Calculated properties

a-InGaZnO₄ (cooling rate 3 K/ps), O atom (bonded to 1 In, 1 Ga and 2 Zn; 2.87 Å from the defect) at an O vacancy holding two H (charge +2; as one H on metal and a hydroxyl; the missing O was bonded to 3 In and 1 Zn; nearest metals In at 2.1 Å, In at 2.1 Å, In at 2.6 Å, Zn at 2.7 Å and Ga at 3.2 Å)
functional: DFT-r2SCAN
remark: not checked against measurements; a learned potential made the glass; without the cell's charged background, about 0.2 eV higher per unit of positive charge; with the core hole its sign may differ
initial-state O 1s binding-energy shift (relative to its element's mean in the defect-free film): 0.30 eV
initial-state O 1s binding-energy shift (relative to the same atom without the defect): 0.14 eV